Compound; Case; Functional; Remark; Harmonic frequency [cm⁻¹]
Q³ α-cristobalite SiO2(101) surface (4.9 SiOH nm⁻²); "band of the Ru-O stretch of OH bonded to Ru (mixed with the skeletal bend at C bonded to O and Ru; skeletal bend at Ru bonded to two C and three O; one mode per cell) at the reacting site after the step O-Ru(C5H5)(CO)2* + H2O → O-Ru(OH)(CO)2* + CpH (earlier: RuCpEt(CO)2 binds at O-H and loses Et as C2H6), cell area 1.6 nm²"; PBEsol; "such values missed their lab check in r2SCAN+rVV10; the product may have lower forms; less sure, as it couples to atoms that were held"; 499